Simulation summary

C4Hf2MoTi [P2/m] by r²SCAN -> magnetic moment 0.0 Bohr magnetons per atom